DFT results

tetragonal SrIrSn₃ in I4mm by r²SCAN -> density of states at the Fermi level with spin-orbit coupling 0.35 per eV per atom
Sc5Bi3N in P63/mcm by r²SCAN -> density of states at the Fermi level with spin-orbit coupling 0.67 per eV per atom
monoclinic Ta₃PtN in P2₁/m by r²SCAN -> density of states at the Fermi level with spin-orbit coupling 0.53 per eV per atom, cohesive energy Ec including the spin-orbit interaction 7.30 eV/atom
Ir4CuGa3 in I4/mmm by r²SCAN -> density of states at the Fermi level with spin-orbit coupling 0.30 per eV per atom
monoclinic MnPt₈Zn₂ in C2/m by r²SCAN -> density of states at the Fermi level with spin-orbit coupling 0.62 per eV per atom, cohesive energy Ec including the spin-orbit interaction 4.68 eV/atom
Rb2NbTe3O12 in R-3m by r²SCAN -> density of states at the Fermi level with spin-orbit coupling 0.17 per eV per atom
Pd7InTe2 in I4/mmm by r²SCAN -> density of states at the Fermi level with spin-orbit coupling 0.47 per eV per atom
monoclinic BiTeSe₄ in P2/m by r2SCAN+rVV10 -> density of states at the Fermi level with spin-orbit coupling 0.50 per eV per atom
orthorhombic Ca₆RhAu₅ in Immm by r²SCAN -> density of states at the Fermi level with spin-orbit coupling 0.60 per eV per atom
hexagonal CaLaNi₆Pt₂B₂ in P6/mmm by r²SCAN -> density of states at the Fermi level with spin-orbit coupling 0.39 per eV per atom, cohesive energy Ec including the spin-orbit interaction 5.15 eV/atom
Ca6AuIn5 in Cmmm by r²SCAN -> density of states at the Fermi level with spin-orbit coupling 0.48 per eV per atom
tetragonal HfAu in P4/nmm by r²SCAN -> density of states at the Fermi level with spin-orbit coupling 0.48 per eV per atom
tetragonal VPd₂Au₂ in I4/mmm by r²SCAN -> density of states at the Fermi level with spin-orbit coupling 0.72 per eV per atom
hexagonal Ca₆PtTe₂ in P6̄2m by r2SCAN+rVV10 -> density of states at the Fermi level with spin-orbit coupling 0.41 per eV per atom
tetragonal TiWRh₆ in P4/mmm by r²SCAN -> density of states at the Fermi level with spin-orbit coupling 0.47 per eV per atom, cohesive energy Ec including the spin-orbit interaction 5.97 eV/atom
orthorhombic W₂PdPt₃ in Pmm2 by r²SCAN -> density of states at the Fermi level with spin-orbit coupling 0.54 per eV per atom